Simulation summary

Formula  Space group  Functional  Tuned share of exact exchange at short range [%]  Spread of the Wannier function that it's tuned on [Å²]
Zn$_{7}$Be$_{5}$P$_{8}$  #115  an optimally tuned hybrid (PBE-based)  27.0  2.71
α-Zn3P2  P42/nmc  an optimally tuned hybrid (PBE-based)  23.9  3.00